Computed values

compound & system & functional & remark & result \\
\hline
the reaction H2O* + O* → 2 OH* on Rh(211) precovered with 7.5 O per nm² & 1.07 nm² cell & harmonic transition-state theory on optB88-vdW//rev-vdW-DF2 & the same calculation in rev-vdW-DF2 missed its lab check on clean surfaces' barriers; the layer rearranges into a higher form than its reference, and a lower one may exist & log10(k_f/s⁻¹) at 200 °C, per site at unit coverages 10.9; log10(k_f/s⁻¹) at 300 °C, per site at unit coverages 11.1; log10(k_f/s⁻¹) at 400 °C, per site at unit coverages 11.2; log10(k_rev/s⁻¹) at 300 °C, per site at unit coverages 5.6 \\
formation of CHOH* and O* from HCOOH* on the Ru(0001) slab with Cp preadsorbed at a surface density of 1.3 nm⁻² & periodic surface cell of 1.59 square nanometres & harmonic transition-state theory on RPBE//rev-vdW-DF2 & - & log10 of the forward rate constant in s⁻¹ at 200 °C 2.1; log10 of the forward rate constant in s⁻¹ at 300 °C 3.9; log10 of the forward rate constant in s⁻¹ at 400 °C 5.1 \\
the reaction MoO2(acac)2* + O* → MoO2(CH3C(O)CHC(CH2)O)(acac)* + OH* on Mo(321) precovered with 7.8 O per nm² & 1.67 nm² cell, acac: acetylacetonate & harmonic transition-state theory on r²SCAN+rVV10//rev-vdW-DF2 & the same calculation in rev-vdW-DF2 missed its lab check on clean surfaces' barriers; the layer rearranges into a higher form than its reference, and a lower one may exist; no saddle, and the path may rise further; may be too fast, as any rise to the separated fragments isn't counted & log10(k_f/s⁻¹) at 200 °C, per site at unit coverages -4.1; log10(k_f/s⁻¹) at 300 °C, per site at unit coverages -1.6; log10(k_f/s⁻¹) at 400 °C, per site at unit coverages 0.2 \\
elementary step CH3C* + O* → CH2C* + OH* on Ir(100) & - & harmonic transition-state theory on optB88-vdW//rev-vdW-DF2 & the same calculation in rev-vdW-DF2 missed its lab check on barriers & log10(k_f/s⁻¹) at 200 °C, per site at unit coverages 3.4; log10(k_f/s⁻¹) at 300 °C, per site at unit coverages 4.8; log10(k_f/s⁻¹) at 400 °C, per site at unit coverages 5.9; log10(k_rev/s⁻¹) at 300 °C, per site at unit coverages 6.7 \\
elementary step CpZrCl3* + AlCl3* → CpZrCl2* + AlCl4* on ZrAl3(110) (D0_23, Al-terminated) & - & harmonic transition-state theory on RPBE//rev-vdW-DF2 & further bonds break past the saddle & log10(k_f/s⁻¹) at 200 °C, per site at unit coverages 4.1; log10(k_f/s⁻¹) at 300 °C, per site at unit coverages 5.5; log10(k_f/s⁻¹) at 400 °C, per site at unit coverages 6.4; log10(k_rev/s⁻¹) at 300 °C, per site at unit coverages 4.8 \\
elementary step SiH3N(CH3)2* → SiH2N(CH3)2* + H* on CoSi2(111) (Si termination) with 1,4-diisopropyl-1,4-diazabutadiene pre-adsorbed at 0.7 per nm² & 1.49 nm² cell, iPr-dad: 1,4-diisopropyl-1,4-diazabutadiene & harmonic transition-state theory on r²SCAN+rVV10//rev-vdW-DF2 & the same calculation in rev-vdW-DF2 missed its lab check on clean surfaces' barriers; it may split as it lands; the saddle is mainly another motion than the bond's breaking; may be too fast, as any rise to the separated fragments isn't counted & log10 of the forward rate constant in s⁻¹ at 200 °C 7.4; log10 of the forward rate constant in s⁻¹ at 300 °C 8.3; log10 of the forward rate constant in s⁻¹ at 400 °C 8.9 \\
the reaction Al(CH3CH(CH2)CH3)3* → Al(CH3CH(CH2)CH3)2* + CH3CH(CH2)CH3* on Al-terminated RuAl(100) precovered with 1.9 tmm per nm² & 1.61 nm² cell, tmm: trimethylenemethane & harmonic transition-state theory on rev-vdW-DF2 & this method missed its lab check on clean surfaces' barriers; may be too fast, as any rise to the separated fragments isn't counted & log10 of the forward rate constant in s⁻¹ at 200 °C 3.2; log10 of the forward rate constant in s⁻¹ at 300 °C 4.6; log10 of the forward rate constant in s⁻¹ at 400 °C 5.7 \\
the reaction Ti(CH3CH(CH3)O)4* → Ti(CH3CH(CH3)O)3* + CH3CH(CH3)O* on Si-terminated C54-TiSi2(111) precovered with 4.4 I per nm² & 1.82 nm² cell & harmonic transition-state theory on optB88-vdW//rev-vdW-DF2 & the same calculation in rev-vdW-DF2 missed its lab check on clean surfaces' barriers; the surface itself rearranges; the layer rearranges into a higher form than its reference, and a lower one may exist; only an estimate, as no saddle converged; may be too fast, as any rise to the separated fragments isn't counted & log10 of the forward rate constant in s⁻¹ at 200 °C 1.8; log10 of the forward rate constant in s⁻¹ at 300 °C 3.0; log10 of the forward rate constant in s⁻¹ at 400 °C 3.9 \\
reaction Ni(cyclo[C(CHCH3)CHCHCHCH])* → Ni* + cyclo[C(CHCH3)CHCHCHCH]* on Ni/Si-terminated NiSi(010) (axes b < a < c) & - & harmonic transition-state theory on RPBE//rev-vdW-DF2 & a bond is so stretched that an adsorbate may be little more than its pieces; the barrier may be far too high, as the path may not begin at the reactant's lowest pose; the path may not begin at the reactant's pose & log10 of the forward rate constant in s⁻¹ at 200 °C 3.9; log10 of the forward rate constant in s⁻¹ at 300 °C 5.4; log10 of the forward rate constant in s⁻¹ at 400 °C 6.5 \\